First-principles data

UAu₂K₂Se₄ in C2/m was studied in r²SCAN+rVV10, where its average volume per atom equals 26.0 Å^3/atom.